HSE06 on r²SCAN geometries run on amorphous phase of InGaZnO4 (270 K/ps quench), O atom (bonded to 3 In; 3.78 Å from the defect) at an O vacancy holding two H (charge +2; as one H on metal and a hydroxyl; the missing O was bonded to 2 In and 1 Ga; nearest metals Ga at 1.8 Å, In at 2.4 Å, Zn at 2.9 Å, In at 3.0 Å and In at 3.7 Å) (remark: such values missed their lab check; a learned potential made the glass) finished: ¹⁷O quadrupolar coupling constant C_Q = 4.16 MHz